Calculated properties

We ran PBE+D3(BJ) on a neutral Bi antisite on the S site (BiS) (site 3 of 3) in Bi4S3Te3 [Cm, monoclinic] (30-atom cell) (remark: doubtful) and found that its cell spin magnetic moment is 0.241 Bohr magnetons and its maximum spin magnetic moment on a single atom is 0.032 Bohr magnetons. When Al2In2AsSb3 [Cmm2, orthorhombic] is calculated with DFT-PBEsol, the crystal density is 5.002 g/cm^3, the mean nearest-neighbour distance is 2.613 Å, the cell parameter a is 8.775 Å, the cell parameter along the b axis is 8.807 Å, the c is 6.218 Å and the average nearest-neighbor distance around In (CN = 4) is 2.759 Å. When an atomically thin sheet of WMoS2Se2 [Cm, monoclinic] (2 layers) is calculated with PBE+D3(BJ), the mean nearest-neighbour distance is 2.444 Å, the out-of-plane distance between the outermost atoms is 9.772 Å and the mean layer spacing is 6.249 Å. When TaMoN2 [P-6, hexagonal] is calculated with DFT-PBEsol (remark: doubtful: the average over energy may be far from the value at the Fermi level itself, and can even change the other way), the N(E) within ~0.4 eV of E_F is 0.458 states/eV per atom. When a neutral H interstitial (H_{i}) in Sc4InAl3N8 [C2/m, monoclinic] (48-atom cell) is calculated with DFT-r2SCAN, the calculated width of the largest electronic gap close to E_F is 1.419 eV and the calculated HOMO-LUMO gap is 0.000 eV. We ran DFT-PBEsol on F on the O site (FO) (next to 1 W) in WMoO6 [P4mm, tetragonal] (1 in 24) and found that its cell parameter a is 5.314 Å, its c is 3.950 Å, its mean nearest-neighbor distance d_NN of the dopant site is 1.995 Å and its volumetric strain based on volume per atom is 0.042 %. When Hf on the vanadium site (Hf_{V}) in TiVO3 [R-3, rhombohedral] (1 in 8) is calculated with DFT-PBEsol, the cell spin magnetic moment is 1.008 Bohr magnetons and the maximum spin magnetic moment on a single atom is 1.528 Bohr magnetons. We ran DFT-r2SCAN on Se on the Te site (SeTe) (site 1 of 2) in CsTe2O6 [R-3m, rhombohedral] (1 in 8) and found that its N(E) within ~0.4 eV of E_F is 0.007 states/eV per atom. We ran PET-MAD-S 1.6 (machine-learned potential) on Al4CoRu3 [Im-3m, cubic] and found that its modulus of rigidity (Hill average) is 121.4 GPa, its polycrystalline Young's modulus (Hill) is 304.1 GPa, its ΔH_mix relative to AlRu (Pm-3m) and AlCo (Pm-3m) is -12.87 meV/atom, its Poisson's ratio (Voigt–Reuss–Hill average) is 0.253, its longitudinal sound speed in the polycrystalline material is 6.951 km s⁻¹ and its isotropic aggregate V_S is 3.998 km s⁻¹. When a sheet of 1T-HfSe2 [P-3m1] (2 layers) is calculated with DFT (LDA), the E_vac − E_CBM is 5.35 eV. We ran DFT-PBEsol on Pt2Bi3Sb [R-3, rhombohedral] (remark: without LO-TO splitting) and found that its highest-frequency Γ mode without LO–TO splitting is 157 cm-1. When a neutral H interstitial (H_{i}) in Sc2GaAlO6 [Cm, monoclinic] (30-atom cell, from the pure elements) is calculated with DFT-PBEsol, the E_form is 1.40 eV.